## AmNaO8W2 (I-4)
r2SCAN results
mean atomic volume: 13.2 A^3/atom

## InSc2Sn3 (I4_1/amd)
r2SCAN results
color coordinate L*: 81
a*: 0.00
colour coordinate b*: 1
CIELAB chroma C*: 1

## Ba4O12ScU3 (C2/m)
r2SCAN+U results
number of electrons in occupied 5p states per Ba atom: 5.9
Ba 5p-band center vs. VBM (occupied states): -13.68 eV
number of electrons in occupied 3d states per Sc atom: 1.2
Sc 3d-band center vs. VBM (occupied states): -4.58 eV
number of electrons in occupied 6d states per U atom: 1.5
U 6d-band center vs. VBM (occupied states): -5.44 eV

## AlFe14Ge (Cmmm)
r2SCAN results
logarithmic volume derivative of the magnetic moment: 0.62
bulk modulus (K): 164 GPa

## Sr4CmTi5O15 (C2/m)
r2SCAN+U results
mean Sr Bader volume: 15.6 Å³
⟨V_Bader⟩(Cm): 17.0 Å³
mean Ti Bader volume: 6.7 Å³
mean O Bader volume: 12.4 Å³

## C2OSe3Y6 (C2/m)
r2SCAN results
average interband ε₂ between 800 and 2500 nm: 4.0

## Ti2C (dititanium carbide) (Pnma)
r2SCAN results
free-carrier plasma energy without interband screening: 3.06 eV
lowest bare plasma energy over all polarisations: 2.52 eV
first (lowest) plasmon energy: 15.55 eV
solar absorptance of an opaque sample: 51 %
visible light transmittance of a 10 nm film: 36 %
spectral width of the hyperbolic regime: 0.00 eV

## AgIrF5 (C2/c)
r2SCAN results
hole mass parallel to the c-axis: 2.0 m0
m_h* normal to the bc plane: 6.9 m0

## ReCl6 (R-3)
r2SCAN+rVV10 results
compression modulus: 18 GPa

## Ba3SrMo4O16 (P1)
r2SCAN results
24 component of the elastic stiffness tensor in Voigt notation: -4.4 GPa
25 component of the elastic stiffness tensor in Voigt notation: -1.8 GPa
26 component of the elastic stiffness tensor in Voigt notation: 0.8 GPa
34 component of the elastic stiffness tensor in Voigt notation: -0.1 GPa
35 component of the elastic stiffness tensor in Voigt notation: -9.1 GPa
36 component of the elastic stiffness tensor in Voigt notation: 4.1 GPa

## Sr4SeS3 (P4/mmm)
r2SCAN+rVV10 results
11 component of the elastic stiffness tensor in Voigt notation: 95.6 GPa
12 component of the elastic stiffness tensor in Voigt notation: 43.2 GPa
13 component of the elastic stiffness tensor in Voigt notation: 17.3 GPa
33 component of the elastic stiffness tensor in Voigt notation: 122 GPa
44 component of the elastic stiffness tensor in Voigt notation: 26.1 GPa
66 component of the elastic stiffness tensor in Voigt notation: 52.2 GPa

## Ta3W2Ru (P4/mmm)
r2SCAN results
tantalum 5d density of states at the Fermi energy per eV per tantalum atom: 0.27
tungsten 5d density of states at the Fermi energy per eV per tungsten atom: 0.56
ruthenium 4d density of states at the Fermi energy per eV per ruthenium atom: 0.41

## Ca3Au5 (P-62m)
r2SCAN results
calculated E_g^SOC: 0.00 eV

## ScSn2Zn2 (Cmcm)
r2SCAN results
11 component of the elastic stiffness tensor in Voigt notation: 136 GPa
12 component of the elastic stiffness tensor in Voigt notation: 55.7 GPa
13 component of the elastic stiffness tensor in Voigt notation: 42.9 GPa
22 component of the elastic stiffness tensor in Voigt notation: 103 GPa
23 component of the elastic stiffness tensor in Voigt notation: 56.9 GPa
33 component of the elastic stiffness tensor in Voigt notation: 133 GPa

## NpSe3SnTl (P2_1/m)
r2SCAN+rVV10 results
mean Bader charge on thallium atoms: 0.56 e
mean Bader charge on neptunium atoms: 1.76 e
mean Bader charge on tin atoms: 0.73 e
mean Bader charge on selenium atoms: -1.02 e

## ordered In0.8Ga0.2 (P-1)
r2SCAN results
45 component of the elastic stiffness tensor in Voigt notation: 1.0 GPa
46 component of the elastic stiffness tensor in Voigt notation: -0.3 GPa
56 component of the elastic stiffness tensor in Voigt notation: 0.5 GPa